Computed values

Within transition-state theory on r2SCAN+rVV10, a Zn adatom on Ir(100) (remark: this method missed its lab check on barriers) is found to have a k_hop per path along the easiest direction (T = 25 °C) of 0.60 s⁻¹, a k_hop per path along the easiest direction (T = 100 °C) of 230 s⁻¹, a k_hop per path along the easiest direction (T = 250 °C) of 200000 s⁻¹ and a k_hop per path along the easiest direction (T = 400 °C) of 8.7e+06 s⁻¹.
a free-standing (111) film of 5 cation layers cut from rhombohedral (R3) HfO2 (indexed on a 5.1 × 5.1 × 5.1 Å cell, with 4 H2O taken up on each face per 44 Å² cell, faces named by its polarization as cut) was studied in PBEsol on r2SCAN+rVV10 geometries (remark: not checked against measurements; the film left that phase as it relaxed, and what it became depends on the search; some molecules are loosely bound and turn easily; sensitive to the arrangement of H), where its vacuum level difference between the polar faces (positive minus negative) equals 0.76 eV.
Within HSE06 on r2SCAN geometries, a Ga atom (with a share of the trapped electrons; neighbours O at 1.86, 1.89 and 1.94 Å; nearest metal Ga at 2.48 Å; 1.39 Å from the defect) at an O vacancy with one H 2.1 Å away (charge -1; as H on metal; the missing O was bonded to 2 Ga and 1 Zn; the metals nearest to the vacant site are Ga at 1.4 Å, Ga at 1.4 Å, Zn at 2.1 Å, In at 3.1 Å and Zn at 3.1 Å) in amorphous indium gallium zinc oxide with an atomic ratio of In:Ga:Zn = 1:1:2 (remark: such values missed their lab check; a learned potential made the glass; metals trap two of the electrons, and in HSE06 such forms are almost never as stable as charge +1) is found to have a nuclear quadrupole coupling constant C_Q of ⁷¹Ga of -21.1 MHz and a quadrupolar asymmetry parameter ηQ of 0.28.
The Mg-vacancy pair (Mg_Al–V_Al) in AlN (charge 0, spin 1, about Cs symmetry, nucleus: N with 3 Al at 1.89 to 1.90 Å, with the most spin) was studied in HSE (remark: the ground state is unsure; may be spin-contaminated), where its ¹⁴N Fermi contact hyperfine constant equals 13.0 MHz, its ¹⁴N dipolar HFCC A_dip (A∥ = A_iso + 2A_dip) equals 19.0 MHz, its e²Qq/h (¹⁴N) equals 5.75 MHz, its electric field gradient asymmetry parameter equals 0.01, its spin density integrated over the atom's Voronoi cell equals 0.856 electrons and its s-orbital spin population in the atom's PAW sphere equals 0.020 electrons.
Within r2SCAN ΔSCF, the Ag-F pair (Ag_Zn–F_O) in ZnO (charge 0, atom: O with 3 Zn at 1.91 to 1.93 Å and 1 Ag at 2.23 Å, 2.2 Å from the defect) (remark: such values missed their lab check) is found to have a ΔBE(O 1s) vs. defect-free bulk of -0.61 eV, an O 1s initial-state CLS vs. defect-free bulk of -0.50 eV and a screening contribution to the O 1s binding-energy shift with respect to the pristine crystal of -0.11 eV.
The As-Si pair (As_Ge–Si_Ge) in rutile GeO2 (#136) (charge -1, C2v symmetry, atom: the defect's Si, with 6 O as neighbours) was studied in r²SCAN, where its single-atom spring constant k_max along the stiffest direction with all other atoms clamped equals 36.4 eV/Å², its intermediate principal value of the onsite force-constant tensor Φii (all other atoms clamped) equals 28.3 eV/Å² and its minimum principal value of the onsite force-constant tensor Φii (all other atoms clamped) equals 13.6 eV/Å².
Within RPBE ΔSCF on r2SCAN+rVV10 geometries, an F atom (bonded to Ti of the surface; accepting an H bond from N; one of 2 alike) of reacted F2 (split into 2 × F (on Ti)) on TiN(111) with a full NH adlayer extending the nitrogen sublattice (1.08 nm⁻² coverage) (remark: not checked against measurements; an idealized termination; other products may be lower) is found to have a F 1s XPS BE shift (ref. F bonded to F in F2 gas, adsorbate-free surface WF added) of -10.53 eV.
Within harmonic transition-state theory on optB88-vdW//rev-vdW-DF2, the reaction Ru(CH3)Cp(CO)2* → Ru(CH3)(CO)2* + (Cp)* on Ru(0001) precovered with 10.1 H per nm² (1.59 nm² surface supercell) (remark: the same calculation in rev-vdW-DF2 missed its lab check on clean surfaces' barriers; the search may have missed a lower arrangement of the layer; DFT didn't follow the whole path; may be too fast, as any rise to the separated fragments isn't counted) is found to have a decadic logarithm of the forward rate coefficient in s⁻¹ at 200 °C of 7.4, a decadic logarithm of the forward rate coefficient in s⁻¹ at 300 °C of 8.6, a decadic logarithm of the forward rate coefficient in s⁻¹ at 400 °C of 9.5 and a log10(sr) at 300 °C, with sr the reactive sticking coefficient without blocking by the layer of 0.0.